{"formula": "NaLiSc₂Hf₄S₁₂", "sg": "Cm", "xc": "HSE06", "theoretical band gap [eV]": 1.83}
{"formula": "Mg11Hg4PdTe16", "sg": "I-42m", "xc": "HSEsol", "theoretical band gap [eV]": 0.82}
{"formula": "CsPt₅Ga₈", "sg": "P3̄m1", "xc": "r2SCAN", "theoretical band gap [eV]": 0.00}
{"formula": "K₂LiVO₄", "sg": "C2/m", "xc": "GW (G0W0@r2SCAN)", "theoretical band gap [eV]": 7.00}
{"formula": "Nb3SeS4", "sg": "R3m", "xc": "r2SCAN", "theoretical band gap [eV]": 0.00}
{"formula": "MgSe", "sg": "P63/mmc", "xc": "HSE06", "theoretical band gap [eV]": 2.90, "experimental value": "MgSe (zincblende, F-43m): band gap = 4.0 eV"}
{"formula": "Ag₁₆PbCd₈Si₇Se₂₄S₈", "sg": "Cm", "xc": "HSEsol", "theoretical band gap [eV]": 1.10}
{"formula": "SrCa₂GeI₂", "sg": "C2/m", "xc": "HSE06", "theoretical band gap [eV]": 0.28}
{"formula": "Ti₂W₁₁Al₅", "sg": "P2/m", "xc": "r2SCAN", "theoretical band gap [eV]": 0.00}
{"formula": "Cu₅Sc₃In₂O₁₀", "sg": "C222₁", "xc": "HSE06", "theoretical band gap [eV]": 3.02}
{"formula": "plutonyl sulfate (PuO₂(SO₄))", "sg": "P2₁/c", "xc": "HSE06", "theoretical band gap [eV]": 2.99}
{"formula": "Co₄Si₃B", "sg": "R3", "xc": "r2SCAN", "theoretical band gap [eV]": 0.00}